Computed values

We ran DFT-LDA on the (11$\bar{2}$0) facet of Zr$_{3}$VIn$_{2}$C$_{2}$ in P3m1, #156 (film thickness 4.9 Å) (remark: doubtful: it includes the strain energy of another functional's geometry) and found that its surface energy γ is 2.15 J m-2. We ran DFT (PBEsol) on the (010) facet of PtNiCu$_{6}$ in C2/m, #12 (film thickness 3.6 Å) and found that its surface energy γ is 1.98 J m-2. We ran HSE06 hybrid DFT on the (311) surface of fluorite-type PtSn2 in Fm-3m (7.8 Å film) (remark: doubtful: it includes the strain energy of another functional's geometry) and found that its surface energy γ is 0.80 J m-2. We ran SOGGA on the (110) facet of Y$_{3}$Cu in P4/mmm, #123 (film thickness 12.2 Å) (remark: doubtful: it includes the strain energy of another functional's geometry) and found that its surface energy γ is 1.10 J m-2. When the (110) surface of Ti2RuRh in Fm-3m (4.3 Å film) is calculated with CHGNet 0.3.0 (machine-learned potential), the surface energy γ is 0.96 J m-2. When the (100) facet of In$_{3}$B$_{2}$PAs$_{4}$ in Imm2, #44 (film thickness 3.8 Å) is calculated with r²SCAN+SOC (remark: doubtful: it includes the strain energy of another functional's geometry), the surface energy γ is 0.40 J m-2. We ran HSE06 hybrid DFT on the (110) facet of Ga$_{2}$PSb in I$\bar{4}$2d, #122 (film thickness 12.3 Å) and found that its surface energy γ is 0.66 J m-2. We ran r2SCAN meta-GGA on the (010) surface of Fe3PdNi6 in P21/m (8.1 Å film) and found that its surface energy γ is 1.97 J m-2. When the (100) surface of Cs2RhF4Cl2 in I4/mmm (3.5 Å film) is calculated with PBEsol+SOC (remark: doubtful: it includes the strain energy of another functional's geometry), the surface energy γ is 0.15 J m-2. We ran HISS+SOC on the (100) facet of PdCu$_{3}$ in I4/mmm, #139 (film thickness 9.2 Å) (remark: doubtful: it includes the strain energy of another functional's geometry) and found that its surface energy γ is 1.42 J m-2. When the (001) facet of ZnO in Pnma, #62 (film thickness 5.2 Å) is calculated with HSE06 hybrid DFT, the surface energy γ is 0.42 J m-2. We ran r²SCAN+D4 on the (11-20) surface of Sr2CN2F2 in P-3m1 (10.0 Å film) and found that its surface energy γ is 0.67 J m-2. We ran DFT (PBEsol) on the (100) surface of HfMo2Ga2 in P4/mbm (10.3 Å film) and found that its surface energy γ is 2.71 J m-2. When the (11$\bar{2}$0) facet of SrAl$_{2}$ in P6/mmm, #191 (film thickness 9.3 Å) is calculated with DFT (PBEsol) (remark: doubtful: the reference from which the result counts may be unsound), the surface energy γ is 1.08 J m-2. When the (11-20) surface of Ti2WMoC4 in R3m (6.1 Å film) is calculated with DFT-LDA (remark: doubtful: it includes the strain energy of another functional's geometry), the surface energy γ is 3.41 J m-2. We ran r²SCAN+rVV10 on the (10$\bar{1}$1) facet of ScCr$_{6}$Ge$_{6}$ in P6/mmm, #191 (film thickness 3.8 Å) (remark: doubtful: the cells may be in different spin or electronic states, so their differences needn't come from the stated change) and found that its surface energy γ is 1.79 J m-2. When the (11$\bar{2}$0) facet of RuCo$_{3}$ in P$\bar{6}$m2, #187 (film thickness 5.1 Å) is calculated with optPBE-vdW (remark: doubtful: it includes the strain energy of another functional's geometry), the surface energy γ is 2.72 J m-2. We ran r2SCAN meta-GGA on the (100) K$_{2}$O$_{4}$OsRb surface in I-4m2 (15.8 Å slab) (remark: doubtful: the reference from which the result counts may be unsound) and found that its surface energy γ is 0.48 J m-2. When the (010) facet of CsLiCdO$_{2}$ in P$\bar{1}$, #2 (film thickness 5.6 Å) is calculated with HSEsol (remark: doubtful: it includes the strain energy of another functional's geometry), the surface energy γ is 0.54 J m-2. We ran r²SCAN+D3(BJ) on the (11-20) surface of Ba2AuP in R-3m (13.9 Å film) (remark: doubtful: it includes the strain energy of another functional's geometry) and found that its surface energy γ is 0.70 J m-2. When the (110) facet of V$_{3}$Mo in Cmcm, #63 (film thickness 4.9 Å) is calculated with HSE06 hybrid DFT (remark: doubtful: it includes the strain energy of another functional's geometry), the surface energy γ is 2.88 J m-2. We ran r2SCAN meta-GGA on the (100) facet of LaZnRhGe$_{2}$ in I$\bar{4}$m2, #119 (film thickness 6.2 Å) and found that its surface energy γ is 1.30 J m-2. When the (110) facet of Gd$_{2}$AgZn in P4/mmm, #123 (film thickness 10.1 Å) is calculated with PBEsol+U+SOC (remark: doubtful: it includes the strain energy of another functional's geometry), the surface energy γ is 1.11 J m-2. We ran r2SCAN meta-GGA on the (100) facet of Ca$_{2}$Pd$_{2}$Ga in C2/c, #15 (film thickness 9.5 Å) and found that its surface energy γ is 0.97 J m-2.